Calculated properties

SrAs₂O₆ (P3̄1m) by r2SCAN -> modulus of rigidity 66 GPa, E 168 GPa
MgCd₂S₃ (Cmc2₁) by HSE06 -> theoretical Eg^dir 2.98 eV
InGa₃Sb₄ (P4̄3m), start: HSE06 by GW (G₀W₀@HSE06) -> theoretical Eg 0.59 eV [observed: Ga0.75In0.25Sb (alloy, F-43m): band gap = 0.5 eV (polycrystal, 300 K, electrical and optical)]
Ti₂MoZn (Fm3̄m) by r2SCAN -> density 6.89 g cm⁻³, decomposition energy (negative if stable) 37 meV per atom, cohesion energy 4.29 eV atom⁻¹, total density of states (TDOS) at EF 1.01 per eV per atom